First-principles data

| Compound | Space group | Functional | Computed E_gap [eV] |
|---|---|---|---|
| PdCo5 | P-6m2 | r²SCAN | 0.0 |